Simulation summary

With r2SCAN with HSE06 band edges, we obtain for a W vacancy in rhombohedral Ca₃WO₆ (space group R3̄) (at (0, 0, 0), Wyckoff 3a) (remark: further charges may be stable) a unpaired electrons (charge +3) of 1, a unpaired electrons (charge +2) of 0.00, a unpaired electrons (charge +1) of 1, a unpaired electrons (charge 0) of 0.00, a unpaired electrons (charge -1) of 1 and a unpaired electrons (charge -2) of 0.00.

Calculations on Sb incorporated on the Te sublattice in tetragonal ordered BeTe₀.₇₅Se₀.₂₅ (space group P4̄m2) (at (0, 0, 0), Wyckoff 1a) with r2SCAN with HSE06 band edges yield a unpaired electrons (charge 0) of 1 and a unpaired electrons (charge -1) of 0.00.

With r2SCAN+rVV10 with HSE06 band edges, we obtain for a Te vacancy in 2H-WTe₂ a unpaired electrons (charge 0) of 0.00 and a unpaired electrons (charge -1) of 1.

With r2SCAN+rVV10 with HSE06 band edges, we obtain for Sn incorporated on the In sublattice in tetragonal AgCd₂InS₄ (space group I4̄2m) (remark: further charges may be stable) a unpaired electrons (charge +1) of 0.00 and a unpaired electrons (charge 0) of 1.

With r2SCAN with HSE06 band edges, we obtain for Sn vacancy in Ba3Sn2O7 (space group I4/mmm) a unpaired electrons (charge +4) of 0.00, a unpaired electrons (charge +3) of 1, a unpaired electrons (charge +1) of 1, a unpaired electrons (charge 0) of 0.00, a unpaired electrons (charge -1) of 1 and a unpaired electrons (charge -3) of 1.

With r2SCAN with HSE06 band edges, we obtain for the O self-interstitial in monoclinic Bi₂Ti₂O₇ (space group C2/m) (remark: further charges may be stable) a unpaired electrons (charge 0) of 0.00, a unpaired electrons (charge -1) of 1 and a unpaired electrons (charge -2) of 0.00.

With r2SCAN with HSE06 band edges, we obtain for Fe on Nb's site in fergusonite YNbO4 (space group C2/c) a unpaired electrons (charge +1) of 2, a unpaired electrons (charge 0) of 3, a unpaired electrons (charge -1) of 4, a unpaired electrons (charge -2) of 5 and a unpaired electrons (charge -3) of 4.

With r2SCAN with HSE06 band edges, we obtain for N incorporated on the O sublattice in orthorhombic SnB₄O₇ (space group Pmn2₁) (at (0.22, 0.87, 0.27) on the 4b Wyckoff position) (remark: further charges may be stable) a unpaired electrons (charge 0) of 1 and a unpaired electrons (charge -1) of 0.00.

With r2SCAN with HSE06 band edges, we obtain for a Se antisite on the Zn site in tetragonal ZnGa₂Se₄ (space group P4̄2m) a unpaired electrons (charge +2) of 0.00, a unpaired electrons (charge +1) of 1, a unpaired electrons (charge 0) of 0.00, a unpaired electrons (charge -1) of 1 and a unpaired electrons (charge -2) of 0.00.

With r2SCAN+rVV10 with HSE06 band edges, we obtain for Li incorporated on the Cd sublattice in tetragonal ordered Mg₀.₂₅Cd₀.₂₅Zn₀.₅Te (space group I4̄2m) (remark: further charges may be stable) a unpaired electrons (charge 0) of 1 and a unpaired electrons (charge -1) of 0.00.

Calculations on Li incorporated on the Be sublattice in monoclinic Na₂BeSiO₄ (space group P2₁/c) with r2SCAN with HSE06 band edges (remark: further charges may be stable) yield a unpaired electrons (charge 0) of 1 and a unpaired electrons (charge -1) of 0.00.

With r2SCAN+rVV10 with HSE06 band edges, we obtain for interstitial H in AuAlTe2 (space group P42/m) a unpaired electrons (charge +1) of 0.00, a unpaired electrons (charge 0) of 1 and a unpaired electrons (charge -1) of 0.00.

Calculations on La incorporated on the Sr sublattice in hexagonal Sr₂(NO₃)(OH)₃ (space group P6̄2m) with r2SCAN with HSE06 band edges (remark: further charges may be stable) yield a unpaired electrons (charge +1) of 0.00 and a unpaired electrons (charge 0) of 1.

With r2SCAN with HSE06 band edges, we obtain for a Zr vacancy in tetragonal Zr₃SiO₈ (space group I4̄2m) (4d site at (0, 0.5, 0.25)) (remark: further charges may be stable) a unpaired electrons (charge +1) of 1, a unpaired electrons (charge 0) of 2, a unpaired electrons (charge -1) of 1, a unpaired electrons (charge -3) of 1 and a unpaired electrons (charge -4) of 0.00.

With r2SCAN with HSE06 band edges, we obtain for Al incorporated on the Zr sublattice in orthorhombic Pb₃ZrTi₂O₉ (space group Pmm2) (remark: further charges may be stable) a unpaired electrons (charge 0) of 1 and a unpaired electrons (charge -1) of 0.00.

With r2SCAN+rVV10 with HSE06 band edges, we obtain for Al incorporated on the Mg sublattice in monoclinic Mg₃Te₂Se (space group Cc) (at (0.01, 0.24, 0.52), Wyckoff 4a) a unpaired electrons (charge +1) of 0.00, a unpaired electrons (charge 0) of 1 and a unpaired electrons (charge -1) of 0.00.